DFT results

According to RPBE, O diffusion along the Σ3 (110) twist grain boundary in bcc Mo (remark: the same calculation in r2SCAN missed its lab check) has a Q = E_f + Em along [1-12] (E_f = 0 if no defect must form) of 0.80 eV and a Q = E_f + Em along [1-1-1] (E_f = 0 if no defect must form) of 0.87 eV. At the DFT (PBEsol) level, C diffusion along the Σ7 (321)[-111] symmetric tilt grain boundary in fcc Rh (remark: the same calculation in r2SCAN missed its lab check) shows a Q = E_f + Em along [-111] (E_f = 0 if no defect must form) of 0.56 eV, a Q = E_f + Em along [1-45] (E_f = 0 if no defect must form) of 0.94 eV, an activation energy in the easiest direction minus the bulk value of -1.26 eV and a minimum Qgb plus segregation energy, relative to lattice diffusion of -1.67 eV. According to DFT (PBEsol), Cu self-diffusion along the Σ11 (113)[1-10] symmetric tilt grain boundary in fcc Cu (remark: the same calculation in r2SCAN missed its lab check) has a Q = E_f + Em along [1-10] (E_f = 0 if no defect must form) of 1.37 eV, a Q = E_f + Em along [33-2] (E_f = 0 if no defect must form) of 1.84 eV and an activation energy in the easiest direction minus the bulk value of -0.70 eV. At the DFT (r2SCAN) level, self-diffusion along the Σ9 (114)[1-10] symmetric tilt GB in fcc Al (remark: this method missed its lab check) shows a Q = E_f + Em along [1-10] (E_f = 0 if no defect must form) of 0.61 eV, a Q = E_f + Em along [22-1] (E_f = 0 if no defect must form) of 1.28 eV and an activation energy in the easiest direction minus the bulk value of -0.90 eV. At the DFT (r2SCAN) level, Rh self-diffusion along the coincidence interface of Rh(111) with β-Si3N4(0001) (periodic interface cell with 25:3 surface cells, 30° between the lattices, Si3N4 strain 2% × 2%) (remark: this method missed its lab check; an idealized interface) shows a Q = E_f + Em along [-101] (E_f = 0 if no defect must form) of 1.96 eV, a Q = E_f + Em along [1-21] (E_f = 0 if no defect must form) of 1.96 eV and an activation energy in the easiest direction minus the bulk value of -1.74 eV. At the RPBE level, Ag transport along the Σ9 (221) symmetric [1-10]-tilt grain boundary in face-centered cubic Au (remark: the same calculation in r2SCAN missed its lab check) shows a Q = E_f + Em along [1-10] (E_f = 0 if no defect must form) of 0.71 eV and a Q = E_f + Em along [11-4] (E_f = 0 if no defect must form) of 0.80 eV. According to DFT (r2SCAN), Ru self-diffusion along the Σ13 (31-40)[0001] symmetric tilt grain boundary in hcp Ru (remark: this method missed its lab check) has a Q = E_f + Em along [0001] (E_f = 0 if no defect must form) of 2.51 eV and a Q = E_f + Em along [5-720] (E_f = 0 if no defect must form) of 2.67 eV. At the DFT (PBEsol) level, H grain-boundary diffusion in fcc Ag along the Σ5 (310)[001] symmetric tilt boundary (remark: the same calculation in r2SCAN missed its lab check) shows a Q = E_f + Em along [001] (E_f = 0 if no defect must form) of 0.12 eV, a Q = E_f + Em along [1-30] (E_f = 0 if no defect must form) of 0.16 eV, an activation energy in the easiest direction minus the bulk value of -0.13 eV and a minimum Qgb plus segregation energy, relative to lattice diffusion of -0.33 eV. According to DFT (r2SCAN), Mo self-diffusion along the coincidence interface of Mo(110) with N-terminated WC-type TaN(0001) (periodic interface cell with 15:14 surface cells, 0.4° between the lattices, TaN strain 1.4% × -0.7%) (remark: this method missed its lab check; an idealized interface) has a Q = E_f + Em along [-111] (E_f = 0 if no defect must form) of 4.25 eV and a Q = E_f + Em along [1-12] (E_f = 0 if no defect must form) of 3.42 eV. According to RPBE, Mo self-diffusion along the coincidence interface of Mo(110) with TiN(001) (periodic interface cell with 12:10 surface cells, 26.2° between the lattices, TiN strain -1.9% × -4.1%) (remark: the same calculation in r2SCAN missed its lab check; an idealized interface) has a Q = E_f + Em along [-111] (E_f = 0 if no defect must form) of 2.18 eV, a Q = E_f + Em along [1-12] (E_f = 0 if no defect must form) of 2.18 eV and an activation energy in the easiest direction minus the bulk value of -1.77 eV. According to r2SCAN+rVV10, Ru self-diffusion along the coincidence interface of Ru(0001) with two sheets of graphene (surface cell ratio 13:16, relative rotation 13.9°, residual graphene strain -1% / -1%) (remark: the same calculation in r2SCAN missed its lab check; an idealized interface; not relaxed in its magnetic state) has a Q = E_f + Em along [2-1-10] (E_f = 0 if no defect must form) of 3.16 eV, a Q = E_f + Em along [01-10] (E_f = 0 if no defect must form) of 3.16 eV and an activation energy in the easiest direction minus the bulk value of -2.35 eV. According to DFT (PBEsol), Ir self-diffusion along the coincidence interface of Ir(111) with N-terminated wurtzite AlN(000-1) (periodic interface cell with 4:3 surface cells, 30° between the lattices, AlN strain 1% × 1%) (remark: the same calculation in r2SCAN missed its lab check; an idealized interface) has a Q = E_f + Em along [-101] (E_f = 0 if no defect must form) of 2.81 eV, a Q = E_f + Em along [1-21] (E_f = 0 if no defect must form) of 2.81 eV and an activation energy in the easiest direction minus the bulk value of -1.89 eV. At the DFT (r2SCAN) level, Ta self-diffusion along the Σ5 (310)[001] symmetric tilt grain boundary in bcc Ta (remark: this method missed its lab check) shows a Q = E_f + Em along [001] (E_f = 0 if no defect must form) of 1.77 eV, a Q = E_f + Em along [1-30] (E_f = 0 if no defect must form) of 1.77 eV and an activation energy in the easiest direction minus the bulk value of -2.12 eV. According to DFT (PBEsol), Ir self-diffusion along the coherent interface of Ir(111) with Ru(0001) (domain matching at 1:1 surface unit cells, 0° twist, Ru carrying strains of 0.5% and 0.5%) (remark: the same calculation in r2SCAN missed its lab check; an idealized interface) has a Q = E_f + Em along [-101] (E_f = 0 if no defect must form) of 4.66 eV and a Q = E_f + Em along [1-21] (E_f = 0 if no defect must form) of 4.66 eV. At the DFT (r2SCAN) level, diffusion of B in bulk bcc W (remark: this method missed its lab check) shows a diffusion activation energy Q, including any defect formation of 1.70 eV. According to RPBE, O diffusion along the coincidence interface of Cu(111) with Ta-terminated WC-type TaN(0001) (periodic interface cell with 4:3 surface cells, 30° between the lattices, TaN strain -0.6% × -0.6%) (remark: the same calculation in r2SCAN missed its lab check; an idealized interface) has a Q = E_f + Em along [-101] (E_f = 0 if no defect must form) of 1.34 eV, a Q = E_f + Em along [1-21] (E_f = 0 if no defect must form) of 1.34 eV, an activation energy in the easiest direction minus the bulk value of 0.87 eV and a minimum Qgb plus segregation energy, relative to lattice diffusion of -1.85 eV. At the RPBE level, Ir self-diffusion along the Σ3 (112)[1-10] symmetric tilt grain boundary in fcc Ir (remark: the same calculation in r2SCAN missed its lab check) shows a Q = E_f + Em along [1-10] (E_f = 0 if no defect must form) of 2.83 eV, a Q = E_f + Em along [11-1] (E_f = 0 if no defect must form) of 2.46 eV and an activation energy in the easiest direction minus the bulk value of -1.61 eV. According to DFT (r2SCAN), diffusion of C in bulk bcc Nb (remark: this method missed its lab check) has a diffusion activation energy Q, including any defect formation of 1.39 eV. According to DFT (PBEsol), H diffusion along the coincidence interface of Rh(111) with Al-terminated α-Al2O3(0001) (periodic interface cell with 3:1 surface cells, 30° between the lattices, Al2O3 strain -2.2% × -2.2%) (remark: the same calculation in r2SCAN missed its lab check; an idealized interface; the cell's two interfaces act on each other across the thin layer) has a Q = E_f + Em along [-101] (E_f = 0 if no defect must form) of 0.31 eV, a Q = E_f + Em along [1-21] (E_f = 0 if no defect must form) of 0.31 eV, an activation energy in the easiest direction minus the bulk value of -0.18 eV and a minimum Qgb plus segregation energy, relative to lattice diffusion of -0.16 eV. At the RPBE level, Cu self-diffusion along the coincidence interface of Cu(111) with Al-terminated wurtzite AlN(0001) (periodic interface cell with 13:9 surface cells, 13.9° between the lattices, AlN strain -2.2% × -2.2%) (remark: the same calculation in r2SCAN missed its lab check; an idealized interface) shows a Q = E_f + Em along [-101] (E_f = 0 if no defect must form) of 1.61 eV, a Q = E_f + Em along [1-21] (E_f = 0 if no defect must form) of 1.61 eV and an activation energy in the easiest direction minus the bulk value of -0.09 eV. At the DFT (r2SCAN) level, Cu self-diffusion along the coincidence interface of Cu(111) with W(110) (domain matching at 10:8 surface unit cells, 5.3° twist, W carrying strains of -0.3% and -2.3%) (remark: this method missed its lab check; an idealized interface) shows a Q = E_f + Em along [-101] (E_f = 0 if no defect must form) of 1.85 eV, a Q = E_f + Em along [1-21] (E_f = 0 if no defect must form) of 1.72 eV and an activation energy in the easiest direction minus the bulk value of -0.24 eV. At the DFT (r2SCAN) level, O diffusion along the coincidence interface of Cu(111) with bcc Ta(110) (domain matching at 14:10 surface unit cells, 10.2° twist, Ta carrying strains of 3.1% and -2.7%) (remark: this method missed its lab check; an idealized interface) shows a Q = E_f + Em along [-101] (E_f = 0 if no defect must form) of 1.80 eV, a Q = E_f + Em along [1-21] (E_f = 0 if no defect must form) of 1.80 eV, an activation energy in the easiest direction minus the bulk value of 1.20 eV and a minimum Qgb plus segregation energy, relative to lattice diffusion of -3.03 eV. According to DFT (r2SCAN), Mo self-diffusion along the coincidence interface of Mo(110) with Si-terminated 3C-SiC(111) (matched at 6:5 surface cells, rotated by 19.5°, SiC strained by 2.3% and 0.2%) (remark: this method missed its lab check; an idealized interface) has a Q = E_f + Em along [-111] (E_f = 0 if no defect must form) of 2.40 eV, a Q = E_f + Em along [1-12] (E_f = 0 if no defect must form) of 2.55 eV and an activation energy in the easiest direction minus the bulk value of -2.01 eV. According to DFT (PBEsol), Rh self-diffusion along the coincidence interface of Rh(111) with TiN(001) (periodic interface cell with 16:11 surface cells, 4.3° between the lattices, TiN strain 2.4% × -0.8%) (remark: the same calculation in r2SCAN missed its lab check; an idealized interface) has a Q = E_f + Em along [-101] (E_f = 0 if no defect must form) of 2.25 eV, a Q = E_f + Em along [1-21] (E_f = 0 if no defect must form) of 2.25 eV and an activation energy in the easiest direction minus the bulk value of -1.83 eV.